First-principles data

Zn2Cr2O7 (zinc chromium oxide) (space group C2/c, monoclinic) | r²SCAN+U (remark: without LO-TO splitting) | top zone-centre optical mode 943 cm⁻¹
Sn4GeS5 (space group I4) | r²SCAN (remark: has imaginary modes; without LO-TO splitting) | top zone-centre optical mode 213 cm⁻¹
MgSnVF6 (magnesium tin vanadium fluoride) (space group P-31c, trigonal) | r²SCAN+U (remark: without LO-TO splitting) | top zone-centre optical mode 515 cm⁻¹
Sr7Mn4O12 (strontium manganese oxide) (space group P2_1/c, monoclinic) | r²SCAN+U (remark: without LO-TO splitting) | top zone-centre optical mode 644 cm⁻¹
ScCl3 (space group R-3) | r²SCAN+rVV10 (remark: without LO-TO splitting) | top zone-centre optical mode 358 cm⁻¹
Tl2MnF5·H2O (space group Cmcm, orthorhombic) | r²SCAN+U+rVV10 (remark: without LO-TO splitting) | top zone-centre optical mode 3511 cm⁻¹
CuScZrSe4 (copper scandium zirconium selenide) (space group Imma, orthorhombic) | r²SCAN (remark: without LO-TO splitting) | top zone-centre optical mode 287 cm⁻¹
La2ScVO6 (space group P21/c) | r²SCAN+U (remark: without LO-TO splitting) | top zone-centre optical mode 689 cm⁻¹
CaAsP (space group Pm, monoclinic) | r²SCAN (remark: without LO-TO splitting) | top zone-centre optical mode 358 cm⁻¹
Ag4Cu3F10 (silver copper fluoride) (space group I4/mmm, tetragonal) | PBEsol+U (remark: has imaginary modes; without LO-TO splitting) | top zone-centre optical mode 528 cm⁻¹
Ba3BP3O12 (space group Ibca, orthorhombic) | r²SCAN (remark: without LO-TO splitting) | top zone-centre optical mode 1169 cm⁻¹
SnF3 (tin fluoride) (space group Fm-3m, cubic) | r²SCAN (remark: has imaginary modes; without LO-TO splitting) | top zone-centre optical mode 566 cm⁻¹
KMgPO4·H2O (space group Pmn21) | r²SCAN (remark: without LO-TO splitting) | top zone-centre optical mode 3577 cm⁻¹
AgSnVO5 (silver tin vanadium oxide) (space group C2/c, monoclinic) | r²SCAN (remark: has imaginary modes; without LO-TO splitting) | top zone-centre optical mode 893 cm⁻¹
NbVP (niobium vanadium phosphide) (space group Pnma, orthorhombic) | r²SCAN (remark: without LO-TO splitting) | top zone-centre optical mode 447 cm⁻¹
AgHf2TeO8 (space group Cmmm) | r²SCAN (remark: without LO-TO splitting) | top zone-centre optical mode 810 cm⁻¹
Sc7BCl12 (space group R3, rhombohedral) | r²SCAN (remark: without LO-TO splitting) | top zone-centre optical mode 521 cm⁻¹
NaSb3F10 (space group P63) | r²SCAN (remark: without LO-TO splitting) | top zone-centre optical mode 583 cm⁻¹
K2Co(HPO3)2·2H2O (space group C2/m) | r²SCAN+U (remark: without LO-TO splitting) | top zone-centre optical mode 3497 cm⁻¹
KSbO2 (space group C2/c, monoclinic) | r²SCAN (remark: without LO-TO splitting) | top zone-centre optical mode 613 cm⁻¹
thulium chromite (space group Pnma, orthorhombic) | r²SCAN+U (remark: without LO-TO splitting) | top zone-centre optical mode 707 cm⁻¹
zinc pyroarsenate (space group C2/m, monoclinic) | r²SCAN (remark: has imaginary modes; without LO-TO splitting) | top zone-centre optical mode 984 cm⁻¹
stannite Cu2ZnSiTe4 | r²SCAN+rVV10 (remark: without LO-TO splitting) | top zone-centre optical mode 352 cm⁻¹
CuRhSnSe4 (copper rhodium tin selenide) (space group Imma, orthorhombic) | r²SCAN (remark: without LO-TO splitting) | top zone-centre optical mode 252 cm⁻¹